DFT results

Within r2SCAN, orthorhombic KAlZr₂O₆ (#38) (initial space group Amm2) is found to have an energy of formation of -3.09 eV per atom.

orthorhombic Ti₂PdPt (#25) was studied in PBEsol, where its energy of formation equals -0.77 eV per atom.

Within PBE, tetragonal ordered In₀.₂₅Ga₀.₇₅P (#115) (remark: doubtful: it includes the strain energy of another functional's geometry) is found to have an energy of formation of -0.36 eV per atom.

In the lab, Ge3N4 (phase not stated) shows a formation enthalpy of -15.1 kcal/mol (298 K). Within PBE, gamma-Ge₃N₄ (#227) is found to have an energy of formation of 0.07 eV per atom.

Within r2SCAN, tetragonal BaSrMo₂O₆ (#123) (remark: doubtful: it includes the strain energy of another functional's geometry) is found to have an energy of formation of -2.64 eV per atom.

Zn2NI (P3m1) was studied in r2SCAN+D4, where its energy of formation equals -0.12 eV per atom.

Within r2SCAN, Ba2LaAu3O7 (Pmmm) is found to have an energy of formation of -1.71 eV per atom.

Ga2AlB2N5 (Imm2) was studied in LDA (remark: doubtful: it includes the strain energy of another functional's geometry), where its energy of formation equals -1.03 eV per atom.

ZnCd2SSe2 (Imm2) was studied in PET-OMat-S (machine-learned potential), where its energy of formation equals -0.65 eV per atom.

tetragonal Cd₄SnS₃Te₂ (#107) was studied in TPSS (remark: doubtful: it includes the strain energy of another functional's geometry), where its energy of formation equals -0.37 eV per atom.

Within LDA, CoNi3Ge2Si2 (Pm) (remark: doubtful: it includes the strain energy of another functional's geometry) is found to have an energy of formation of -0.39 eV per atom.

Within PBEsol, tetragonal Ti₂RuCu (#123) is found to have an energy of formation of -0.39 eV per atom.

Within PBE, ilmenite-type SnTiO₃ (#148) (remark: doubtful: it includes the strain energy of another functional's geometry) is found to have an energy of formation of -2.34 eV per atom.

Within PBE+D3(BJ), orthorhombic B₂NSb (#38) is found to have an energy of formation of 0.60 eV per atom.

Within PET-OMAD-S (machine-learned potential), trigonal Ge₂SbAlTe₅ (#156) (remark: doubtful: it includes the strain energy of another functional's geometry) is found to have an energy of formation of -0.17 eV per atom.

Within revTPSS, monoclinic In₂GaAlSb₄ (#8) (remark: doubtful: it includes the strain energy of another functional's geometry) is found to have an energy of formation of -0.04 eV per atom.

monoclinic WVSn₂S₈ (#12) was studied in LDA (remark: doubtful: it includes the strain energy of another functional's geometry), where its energy of formation equals -0.61 eV per atom.

Within LDA, trigonal NbBiBr (#156) (remark: doubtful: it includes the strain energy of another functional's geometry) is found to have an energy of formation of -0.43 eV per atom.

Within LDA, rhombohedral ScAlSe₂Te (#160) (remark: doubtful: it includes the strain energy of another functional's geometry) is found to have an energy of formation of -1.13 eV per atom.

tetragonal CeFeIrP₂ (#119) was studied in LDA, where its energy of formation equals -1.02 eV per atom.

tetragonal LaMg₄Si₃ (#123) was studied in PBEsol, where its energy of formation equals -0.34 eV per atom.

trigonal Ge₂Sc₂O₅ (#164) was studied in LDA, where its energy of formation equals -2.41 eV per atom.

Within PBEsol, Al3AsSb2 (I-4m2) is found to have an energy of formation of -0.19 eV per atom.

orthorhombic TbCoO₃ was studied in PBE+U, where its energy of formation equals -2.65 eV per atom.